{"compound": "CoSi (100) (P213) on a B4C (010) (Cm) substrate", "method": "r2SCAN+rVV10", "smallest cross-interface atomic separation [Å]": 1.81, "potential step due to the interface dipole [eV]": -0.23}
{"compound": "CuSe2/6H-SiC (0001) metal-semiconductor junction", "method": "r2SCAN with HSE06 band edges", "remark": "this method failed its lab check", "Φ_Bn [eV]": 0.53, "Φ_Bp [eV]": 2.38}
{"compound": "HfGe2 on InAlAs2(110)", "method": "r2SCAN with HSE06 band edges", "remark": "this method failed a lab check: a barrier's change between two contacts on one III–V crystal; this method failed a lab check: a barrier's change between two nitrides or other such compounds on Si or Ge", "Φ_Bn [eV]": 0.31, "Φ_Bp [eV]": 1.05}
{"compound": "Pm-3m TlCl(110) on Fm-3m MgO(100)", "method": "r2SCAN+rVV10 with HSE06 band edges", "hole barrier from TlCl into MgO [eV]": 0.37, "electron barrier from MgO into TlCl [eV]": -4.06}